First-principles data

| Compound | Case | Functional | Remark | Adsorption energy (negative if bound) [eV] |
|---|---|---|---|---|
| Zr(NEt2)4 adsorbed on α-cristobalite SiO2(101) with 4.9 single silanols per nm² | coverage 0.61 per nm², intact | r2SCAN+rVV10 | this method missed its lab check; at best metastable, as a reacted form is lower in r2SCAN+rVV10 | -1.22 |
| RuCp2 adsorbed on bare monoclinic HfO2(001) | coverage 0.95 per nm², intact | HSE06-D3//r2SCAN+rVV10 | not checked against measurements; the surface is metastable, as it has a lower form; a bond of the surface opens | -1.43 |